First-principles data

KHfPBr2 (space group P-6m2) | DFT-r2SCAN | V/N: 30.9 A^3/atom